Calculated properties

hydroxylated hexagonal La₂O₃(0001) with a surface OH concentration of 10.0 × 10¹⁴ cm⁻², Al atom (in CH4AlO; bonded to O and C, and to 2 O of the surface) of the adsorbed product of the step O-AlMe2* + H2O → O-AlMe(OH)* + CH4 (earlier: AlMe3 monomer binds at O-H and loses Me as CH4), adsorbed at an areal density of 0.83/nm²
functional: r2SCAN+rVV10
remark: one of several forms of this termination; the surface is metastable, as it has a lower form; the product may have lower forms
bond length Al-O: 1.79 Å
bond length Al-C: 1.97 Å
shortest bond length Al-O (to the surface): 1.76 Å
longest bond length Al-O (to the surface): 1.80 Å
height above the adsorbate-free surface's top heavy atom: 0.8 Å